Calculated properties

With rev-vdW-DF2, we obtain for the CH2CH2CHCHCH ring adsorbed on Ir(111) a q_ads (Bader) of -0.13 e, a work function change upon adsorption at one adsorbate per 1.03 nm² of -0.77 eV and an upper end of the adsorbate's harmonic vibrational spectrum of 2982 1/cm.

Calculations on the reaction P=O + H2O → P(OH)-OH of one molecule with one P=O bond in B/P co-doped amorphous silica (3 B and 2 P per 14 Si, Si28B6P4O75 supercell) (at one 1.45 Å bond picked as typical, with the attacked P bonded to O at 1.45, O at 1.57, O at 1.57 and O at 1.58 Å, and the double bond's O to P at 1.45 Å, the 1st of 2 such) with transition-state theory on r2SCAN+rVV10 (remark: not checked against measurements; the glass is a bond-switching model; other bonds change too; no tunnelling or back reaction) yield a decadic logarithm of the rate in s⁻¹, normalised per bond, with the dissolved molecules in equilibrium with 1 bar of gas at 400 °C of -1.9 and a decadic logarithm of the rate in s⁻¹, normalised per bond, with the dissolved molecules in equilibrium with 1 bar of gas at 900 °C of 1.0.

Calculations on MoF6 adsorbed on a full inhibitor layer of pyridine (bound by pyridine → C5H4N* + ½ H2; 4.5 per nm²) on clean TiN(100) (1.78 nm² supercell) with r2SCAN+rVV10 (remark: not checked against measurements; its electronic state is in doubt; the adsorbed precursor is ionized, so this holds only at about one per cell) yield a ΔE_ads for the molecularly adsorbed state (negative = stable) of -2.36 eV.

Calculations on Al-terminated Al3Ta(110) with an adlayer of F atoms (surface cell area 1.4 nm²) with r2SCAN+rVV10//rev-vdW-DF2 (remark: not checked against measurements; the surface itself rearranges; at best metastable in rev-vdW-DF2; lies above a mixture of thinner and denser layers in rev-vdW-DF2; may be far too high, as forms that rebuild the surface were set aside) yield an integral formation energy per adsorbate at 17.2 nm⁻², referred to gaseous F2 of -4.48 eV.

With r2SCAN, we obtain for interstitial Ga in monoclinic gallia (total magnetic moment 1 μB for q = +2 and 0 μB for q = +1) (remark: one charge is never the lowest (negative U); the host also self-traps holes; from an extrapolated curve; such barriers missed their lab check, and real ones can be far lower) a nonradiative hole capture barrier in the Marcus approximation, charge state +1 before capture of 0.82 eV.

Calculations on the reaction O-H* + Hf(MeCp)2Me2 → O-Hf(MeCp)2Me* + CH4 (Hf(MeCp)2Me2 = dimethylbis(methylcyclopentadienyl)hafnium) at a full inhibitor layer of (dimethylamino)trimethylsilane (bound by SiMe3(NMe2) + H* → SiC3H9* + C2H7N; 2.8 per nm²), less one molecule per cell, on a-SiO2 (4.1 OH/nm²) (cell footprint 1.45 nm², gas pressure set to 10 Pa) with transition-state theory on optB88-vdW//r2SCAN+rVV10 (remark: not checked against measurements; one patch of a glass that a learned potential made; the slab has a lower form; with estimated vibrations) yield a log10(r_net / s⁻¹) per site at 150 °C, competing reactions neglected of -3.0, a log10(r_net / s⁻¹) per site at 250 °C, competing reactions neglected of -2.9 and a log10(r_net / s⁻¹) per site at 350 °C, competing reactions neglected of -2.8.

With ωB97M-V/SMD//B3LYP-D4, we obtain for rupture of the silicon–oxygen bond of the low-k organosilicate model compound Si(CH3)3-OH by the F⁻ anion in an aqueous medium (extra explicit waters: 3, etchant: 1 M, mechanism: associative) (remark: this method missed its lab check; the change with temperature is unreliable) a ΔG‡(80 °C, largest rise from reactants or any earlier minimum) of 107.1 kJ/mol and a per-bond log10 TST rate (rate in s⁻¹) for 1 M etchant at T = 80 °C of -3.0.

With PBEsol ΔSCF on r2SCAN+rVV10 geometries, we obtain for a C atom (in C2H6Al; bonded to 3 H and Al) of reacted AlMe3 (split into C2H6Al (on Hf and O) and CH3 (on Hf)) on bare monoclinic-phase HfO2 (001) substrate (coverage 0.95 × 10¹⁴ cm⁻²) (remark: its lab check passed, but had no case like this; the surface is metastable, as it has a lower form; other products may be lower) a C 1s core ionization energy (relative to the vacuum level of the surface with no adsorbate, calibrated using one experimental peak) of 289.06 eV.